PtNiSi2 [Pmc21], (010) surface, 17.2 Å film; DFT (LDA); specific surface energy 2.44 J/m^2
Ga2Al4PAs5 [Cm], Sn substituting for As (site 1 of 5), 1 in 15; PET-MAD-S 1.6 (machine-learned potential); ΔE_sub 2.67 eV
Mg3ZnO4 [P3m1], (11-20) surface, 4.8 Å film; TPSS; calculated energy band gap 2.56 eV
Ga3B2As4Sb [R3m], (11-20) face, thickness t = 5.8 Å; DFT-PBE; avg. NN distance rNN 2.247 angstrom; distance between the top and bottom atomic planes of the slab 5.056 angstrom; minimum nearest-neighbour distance 1.699 angstrom
GeSiO4 [C2221]; HSE06@PBE; calculated energy band gap 6.14 eV
HfTiNi2Sn2 [Pmn21]; PET-OMat-S (machine-learned potential); E_form -0.58 eV per atom
ThRhSi3 [I4mm], neutral Th interstitial, 25-atom cell; optB88-vdW; density of states within about 0.4 eV of the Fermi energy 0.416 states/eV per atom
V2C [P-3m1], (10-10) surface, 12.4 Å film; DFT (LDA); work function φ 3.55 eV